{"formula": "surface reaction SiHF2_ads → SiF2_ads + H_ads on single-crystal Rh(211)", "xc": "optB88-vdW//rev-vdW-DF2", "remark": "the same calculation in rev-vdW-DF2 missed its lab check; the saddle is mainly another motion than the bond's breaking", "activation barrier relative to the adsorbed reactant [eV]": 0.03}
{"formula": "the reaction SiH2Br* → SiHBr* + H* on Si/Ti-terminated C54-TiSi2(131) (axes a < b < c)", "xc": "RPBE//rev-vdW-DF2", "remark": "the barrier may be too low, as DFT didn't follow the whole path", "activation barrier relative to the adsorbed reactant [eV]": 0.42}
{"formula": "the reaction AlH2(N(CH3)3)* → AlH2* + N(CH3)3* on Co(0001)", "xc": "rev-vdW-DF2", "remark": "this method missed its lab check; only an estimate, as no saddle converged; a reactant or product has no intact minimum; further bonds break past the saddle", "activation barrier relative to the adsorbed reactant [eV]": 1.44}
{"formula": "CH3* + NH* formation from CH3NH* on the (210) plane of TiSi with a terminating Si layer (unit cell edges b < c < a)", "xc": "optB88-vdW//rev-vdW-DF2", "remark": "the same calculation in rev-vdW-DF2 missed its lab check", "activation barrier relative to the adsorbed reactant [eV]": 1.35}
{"formula": "bond-breaking step that turns adsorbed CH3CCCCH3 into adsorbed CH3CCCCH2 plus hydrogen adatom on Al/Rh-terminated RhAl(110)", "xc": "rev-vdW-DF2", "remark": "this method missed its lab check", "activation barrier relative to the adsorbed reactant [eV]": 0.73}
{"formula": "transfer of one chlorine atom from adsorbed Al(acac)Cl2 to the Al/Co-terminated CoAl(110) surface to form adsorbed Al(acac)Cl", "case": "acac: acetylacetonate", "xc": "RPBE//rev-vdW-DF2", "remark": "the saddle has no imaginary mode on a rigid slab; the reactant is unbound in this method, so this means little", "activation barrier relative to the adsorbed reactant [eV]": 0.35}
{"formula": "reaction CuO(dmap)* → Cu(dmap)* + O* on Cu(111)", "case": "dmap: 1-dimethylamino-2-propoxide", "xc": "r2SCAN+rVV10//rev-vdW-DF2", "remark": "the same calculation in rev-vdW-DF2 missed its lab check; the saddle has no imaginary mode on a rigid slab", "activation barrier relative to the adsorbed reactant [eV]": 0.31}
{"formula": "the reaction CH3OH* → CH2OH* + H* on Mo(110) precovered with 10.7 F per nm²", "case": "1.12 nm² cell", "xc": "optB88-vdW//rev-vdW-DF2", "remark": "the same calculation in rev-vdW-DF2 missed its lab check on clean surfaces' barriers; the layer rearranges into a lower form than its reference; the layer has a lower arrangement that the search missed; the barrier may be too high, as the path starts above the reactants' lowest state; counts from the reactant's rearranged layer; the top may be too high, as its layer is in a higher form than the reactant's", "activation barrier relative to the adsorbed reactant [eV]": 1.26}
{"formula": "reaction cyclo[CH2CHCHCHCHCH]* → C6H6* + H* on Si-terminated tetragonal MoSi2(112)", "xc": "r2SCAN+rVV10//rev-vdW-DF2", "remark": "the same calculation in rev-vdW-DF2 missed its lab check", "activation barrier relative to the adsorbed reactant [eV]": 0.74}
{"formula": "cleavage of fluorine from surface-bound SiCl3F, with SiCl3 and F both staying adsorbed, on Mo3Si(110) terminated by silicon", "xc": "r2SCAN+rVV10//rev-vdW-DF2", "remark": "the same calculation in rev-vdW-DF2 missed its lab check; DFT didn't follow the whole path", "activation barrier relative to the adsorbed reactant [eV]": 0.48, "E_a,app (from the gas-phase reactant) [eV]": 0.03}
{"formula": "SiClF3* ⟶ SiClF2* + F* dissociation on the mixed Ru/Si-terminated (110) facet of RuSi (CsCl type)", "xc": "optB88-vdW//rev-vdW-DF2", "remark": "the same calculation in rev-vdW-DF2 missed its lab check; the saddle is mainly another motion than the bond's breaking", "activation barrier relative to the adsorbed reactant [eV]": 0.89, "E_a,app (from the gas-phase reactant) [eV]": 0.54}
{"formula": "reaction Al(C2H5)(dmap)* → Al(dmap)* + C2H5* on Al-terminated θ-CuAl2(001)", "case": "dmap: 1-dimethylamino-2-propoxide", "xc": "rev-vdW-DF2", "remark": "this method missed its lab check", "activation barrier relative to the adsorbed reactant [eV]": 0.51}
{"formula": "the reaction BH2N(CH3)2* → N(CH3)2* + BH2* on W(110)", "xc": "rev-vdW-DF2", "remark": "this method missed its lab check; the barrier may be too low, as DFT didn't follow the whole path", "activation barrier relative to the adsorbed reactant [eV]": 1.16, "E_a,app (from the gas-phase reactant) [eV]": -1.58}
{"formula": "reaction Zr(N(CH3)2)2(Cp)* → Zr(N(CH3)2)(Cp)* + N(CH3)2* on Si-terminated ZrSi2(021) (axes c < a < b)", "xc": "r2SCAN+rVV10//rev-vdW-DF2", "remark": "the same calculation in rev-vdW-DF2 missed its lab check; the barrier may be far too high, as the path may not begin at the reactant's lowest pose", "activation barrier relative to the adsorbed reactant [eV]": 0.22}
{"formula": "the reaction Ir(chd)* → Ir* + chd* on Ir(111)", "case": "chd: 1,3-cyclohexadiene", "xc": "optB88-vdW//rev-vdW-DF2", "remark": "the same calculation in rev-vdW-DF2 missed its lab check; DFT didn't follow the whole path", "activation barrier relative to the adsorbed reactant [eV]": 1.18}
{"formula": "surface reaction CH3CH(CH2)NCHCNC(CH2)CH2_ads → CH3CH(CH)NCHCNC(CH2)CH2_ads + H_ads on single-crystal Ni(111)", "xc": "rev-vdW-DF2", "remark": "this method missed its lab check", "activation barrier relative to the adsorbed reactant [eV]": 0.42}
{"formula": "surface step SiClOC(CH3)(CHC(CH3)(O))* → acac* + SiCl* on the Ni/Si-terminated NiSi(111) surface", "case": "acac: acetylacetonate", "xc": "RPBE//rev-vdW-DF2", "remark": "the barrier may be too low, as DFT didn't follow the whole path", "activation barrier relative to the adsorbed reactant [eV]": 0.40}
{"formula": "reaction CH3C(CH2)C(CH3)CH3* → dmbd* + H* on Ru(0001)", "case": "dmbd: 2,3-dimethylbutadiene", "xc": "r2SCAN+rVV10//rev-vdW-DF2", "remark": "the same calculation in rev-vdW-DF2 missed its lab check", "activation barrier relative to the adsorbed reactant [eV]": 0.22}
{"formula": "scission of CH2CHCH2* into CH2CCH2* and H* on the (011) face of IrSi terminated by Si (axes b < a < c)", "xc": "optB88-vdW//rev-vdW-DF2", "remark": "the same calculation in rev-vdW-DF2 missed its lab check", "activation barrier relative to the adsorbed reactant [eV]": 1.47}
{"formula": "cleavage of hydrogen from surface-bound CH3C(CH3)NCCH2, with CH3C(CH2)NCCH2 and H both staying adsorbed, on CoSi2(111) terminated by silicon", "xc": "optB88-vdW//rev-vdW-DF2", "remark": "the same calculation in rev-vdW-DF2 missed its lab check", "activation barrier relative to the adsorbed reactant [eV]": 0.84}
{"formula": "the reaction Ti(NH)F2* → Ti(HF)NF* on N/Ti-terminated TiN(100)", "xc": "rev-vdW-DF2", "remark": "this method missed its lab check", "activation barrier relative to the adsorbed reactant [eV]": 2.85}
{"formula": "cleavage of hydrogen from surface-bound C2H4, with CH2CH and H both staying adsorbed, on Al3Ti(110) terminated by aluminum", "xc": "r2SCAN+rVV10//rev-vdW-DF2", "remark": "the same calculation in rev-vdW-DF2 missed its lab check", "activation barrier relative to the adsorbed reactant [eV]": 0.86, "E_a,app (from the gas-phase reactant) [eV]": 0.34}
{"formula": "reaction Al(N(CH3)2)(EtCp)* → Al(EtCp)* + N(CH3)2* on Al-terminated RuAl(100)", "xc": "RPBE//rev-vdW-DF2", "activation barrier relative to the adsorbed reactant [eV]": 0.57}
{"formula": "CH2CHCH* → C2H2* + CH2* step on the Ni-terminated (100) facet of δ-Ni2Si, indexed with b < a < c", "xc": "rev-vdW-DF2", "remark": "this method missed its lab check; the surface itself rearranges", "activation barrier relative to the adsorbed reactant [eV]": 1.18}
{"formula": "reaction iPr-dad* → 2 CH3CH(CH3)NCH* on Al/Ni-terminated NiAl(110)", "case": "iPr-dad: 1,4-diisopropyl-1,4-diazabutadiene", "xc": "optB88-vdW//rev-vdW-DF2", "remark": "the same calculation in rev-vdW-DF2 missed its lab check", "activation barrier relative to the adsorbed reactant [eV]": 0.85, "E_a,app (from the gas-phase reactant) [eV]": -1.40}
{"formula": "Br loss from adsorbed Mo(NH3)Br4 to give Mo(NH3)Br3* and Br* on β-Mo2N(001) with Mo/N termination", "xc": "rev-vdW-DF2", "remark": "this method missed its lab check; further bonds break past the saddle", "activation barrier relative to the adsorbed reactant [eV]": 0.17}
{"formula": "bond-breaking step that turns adsorbed CH3N(CH2)CH2CH2N(CH3)CH3 into adsorbed CH3N(CH2)CH2CHN(CH3)CH3 plus hydrogen adatom on Co/Si-terminated CoSi(100)", "xc": "rev-vdW-DF2", "remark": "this method missed its lab check", "activation barrier relative to the adsorbed reactant [eV]": 1.06}
{"formula": "reaction Hf(N(CH3)2)2(NH2)* → Hf(N(CH3)2)2(NH)* + H* on Hf/N-terminated HfN(100)", "xc": "rev-vdW-DF2", "remark": "this method missed its lab check; the program warned about an electronic state; the barrier may be too low, as DFT didn't follow the whole path", "activation barrier relative to the adsorbed reactant [eV]": 0.77}